TiFeAl in Cmcm by r²SCAN+SOC → anisotropy constant K 0.32 MJ/m³, magnetocrystalline anisotropy energy 0.087 meV per magnetic atom, μ₀H_K 2.3 T, hardness parameter κ 1.77, theoretical (BH)_max 26 kJ/m³
CrNi6Ir in I4/mmm by r²SCAN+SOC → anisotropy constant K 2.34 MJ/m³, magnetocrystalline anisotropy energy 0.19 meV per magnetic atom
NiFeTe2 in P-4m2 by r²SCAN+SOC → anisotropy constant K -0.21 MJ/m³, magnetocrystalline anisotropy energy -0.12 meV per magnetic atom
SrCo2SbN in Cmcm by r²SCAN+SOC → anisotropy constant K 0.96 MJ/m³, magnetocrystalline anisotropy energy 0.25 meV per magnetic atom